m-hafnium oxide, Cu interstitial defect next to a Ba atom occupying a Hf lattice site (Cu_i–Ba_Hf), in its lowest form at each charge by HSE06 (remark: not checked against measurements) -> change in charged-state formation energy at EF = VBM, q = -3, hydrostatic ΔV/V = -1.5% 606 meV, change in charged-state formation energy at EF = VBM, q = -3, hydrostatic ΔV/V = +1.5% -592 meV, formation energy at -2% (001) biaxial strain relative to the unstrained crystal, charge state -3, Fermi level at the valence band maximum 1513 meV, formation energy at +2% (001) biaxial strain relative to the unstrained crystal, charge state -3, Fermi level at the valence band maximum -1310 meV, formation energy relative to the unstrained crystal at -1% strain under [100] uniaxial stress, charge -3, Fermi energy at the valence band edge 360 meV, formation energy relative to the unstrained crystal at +1% strain under [100] uniaxial stress, charge -3, Fermi energy at the valence band edge -369 meV
α-alumina, Re atom occupying an Al lattice site (ReAl), in its lowest form at each charge by HSE06 (remark: the supercell may bias an open shell's anisotropy; not checked against measurements) -> ΔEf (q = 0) at a hydrostatic volume change ΔV/V0 = -1.5% 210 meV, ΔEf (q = 0) at a hydrostatic volume change ΔV/V0 = +1.5% -201 meV, strain-induced shift in formation energy under -2% in-plane biaxial strain on (001), charge state q = 0 422 meV, strain-induced shift in formation energy under +2% in-plane biaxial strain on (001), charge state q = 0 -436 meV, E_form(ε = -1%) − E_form(ε = 0), uniaxial σ ∥ [100], q = 0, lowest-energy orientation 65 meV, E_form(ε = +1%) − E_form(ε = 0), uniaxial σ ∥ [100], q = 0, lowest-energy orientation -84 meV
wurtzite AlN [P63mc], Y on Al's site next to a vacancy of N, in its lowest form at each charge by HSE06 (remark: the spin is unsure; not checked against measurements) -> change in charged-state formation energy at EF = VBM, q = -1, hydrostatic ΔV/V = -1.5% 224 meV, change in charged-state formation energy at EF = VBM, q = -1, hydrostatic ΔV/V = +1.5% -228 meV, formation energy at -2% (001) biaxial strain relative to the unstrained crystal, charge state -1, Fermi level at the valence band maximum 659 meV, formation energy at +2% (001) biaxial strain relative to the unstrained crystal, charge state -1, Fermi level at the valence band maximum -724 meV, strain-induced shift in formation energy for the lowest-energy defect orientation, uniaxial stress along [100], -1% strain, q = -1, EF = E_VBM 111 meV, strain-induced shift in formation energy for the lowest-energy defect orientation, uniaxial stress along [100], +1% strain, q = -1, EF = E_VBM -157 meV